{"formula": "α-cristobalite SiO2(101) surface with 4.9 single silanol groups per nm²", "case": "band of the bend of CH bonded to two C (mixed with the C-C stretch of CH bonded to two C; the 3rd highest in wavenumber of 7 such; one mode per cell) at the reacting site after the step O-H* + SiPh(OMe)3 → O-SiPh(OMe)2* + MeOH, 1.6 nm² cell", "xc": "r2SCAN+rVV10", "remark": "not checked against measurements; the product may have lower forms", "per-cell infrared absorption intensity for light polarized normal to the surface [km/mol]": 42}